{"compound": "Ga2MnF6", "space_group": "No. 74", "method": "r2SCAN+U", "maximum local magnetic moment [μ_B]": 4.24, "magnetization [T]": 0.00, "energy by which FM order is favored over the best competing order [meV per magnetic atom]": -3}
{"compound": "InAg3Cl8", "space_group": "No. 12", "method": "r2SCAN+rVV10", "remark": "the magnetic order is undecided", "maximum local magnetic moment [μ_B]": 0.28, "magnetization [T]": 0.08, "Fermi-level spin polarization magnitude [%]": 99, "energy by which FM order is favored over the best competing order [meV per magnetic atom]": 0.0}
{"compound": "half-Heusler BiNiGd", "method": "PBEsol", "maximum local magnetic moment [μ_B]": 6.93, "magnetization [T]": 0.00, "energy by which FM order is favored over the best competing order [meV per magnetic atom]": -5}
{"compound": "Cu8BeAl7O16", "space_group": "R-3m", "method": "B3LYP", "remark": "the magnetic order is undecided", "maximum local magnetic moment [μ_B]": 0.15, "magnetization [T]": 0.04}
{"compound": "μ-Co7Mo6", "method": "PBEsol", "maximum local magnetic moment [μ_B]": 0.98, "magnetization [T]": 0.13, "Fermi-level spin polarization magnitude [%]": 8, "energy by which FM order is favored over the best competing order [meV per magnetic atom]": 5}
{"compound": "V16Ni4Cu3PbO48", "space_group": "No. 5", "method": "r2SCAN", "remark": "the magnetic order is undecided", "maximum local magnetic moment [μ_B]": 1.62, "magnetization [T]": 0.11, "energy by which FM order is favored over the best competing order [meV per magnetic atom]": 0.0}
{"compound": "Li12BiFe4O32H4P7", "space_group": "No. 1", "method": "r2SCAN+U", "remark": "the magnetic order is undecided", "maximum local magnetic moment [μ_B]": 3.81, "magnetization [T]": 0.00, "energy by which FM order is favored over the best competing order [meV per magnetic atom]": -6}
{"compound": "Hf4Co2In5", "space_group": "Pbam", "method": "r2SCAN", "maximum local magnetic moment [μ_B]": 1.06, "magnetization [T]": 0.00, "Fermi-level spin polarization magnitude [%]": 0.00, "energy by which FM order is favored over the best competing order [meV per magnetic atom]": -43}
{"compound": "Rb3PdNb4P8O32", "space_group": "No. 1", "method": "HSE06", "remark": "the magnetic order is undecided", "maximum local magnetic moment [μ_B]": 0.78, "magnetization [T]": 0.01}
{"compound": "Ga2CoGd", "space_group": "No. 65", "method": "BEEF-vdW", "remark": "the magnetic order is undecided", "maximum local magnetic moment [μ_B]": 6.97, "magnetization [T]": 0.00, "Fermi-level spin polarization magnitude [%]": 0.00, "energy by which FM order is favored over the best competing order [meV per magnetic atom]": -5}
{"compound": "NiDy2Si2", "space_group": "No. 12", "method": "r2SCAN+rVV10", "remark": "4f moments left out; the magnetic order is undecided", "maximum local magnetic moment [μ_B]": 0.16, "magnetization [T]": 0.08, "Fermi-level spin polarization magnitude [%]": 37}
{"compound": "ZrFe3", "space_group": "P63/mmc", "method": "r2SCAN", "maximum local magnetic moment [μ_B]": 2.68, "magnetization [T]": 1.23, "Fermi-level spin polarization magnitude [%]": 3, "energy by which FM order is favored over the best competing order [meV per magnetic atom]": 195}
{"compound": "IrFe3", "space_group": "No. 225", "method": "r2SCAN", "maximum local magnetic moment [μ_B]": 3.08, "magnetization [T]": 2.19, "Fermi-level spin polarization magnitude [%]": 19, "energy by which FM order is favored over the best competing order [meV per magnetic atom]": 178}
{"compound": "YMnW2O8", "space_group": "Pc", "method": "r2SCAN+U", "maximum local magnetic moment [μ_B]": 4.12, "magnetization [T]": 0.00, "energy by which FM order is favored over the best competing order [meV per magnetic atom]": -25}
{"compound": "Mn9Cu6O20", "space_group": "No. 8", "method": "r2SCAN+U", "maximum local magnetic moment [μ_B]": 3.98, "magnetization [T]": 0.92, "energy by which FM order is favored over the best competing order [meV per magnetic atom]": -38}
{"compound": "V3O2Te4", "space_group": "No. 12", "method": "r2SCAN+rVV10", "remark": "the magnetic order is undecided", "maximum local magnetic moment [μ_B]": 2.21, "magnetization [T]": 0.29, "Fermi-level spin polarization magnitude [%]": 76, "energy by which FM order is favored over the best competing order [meV per magnetic atom]": 3}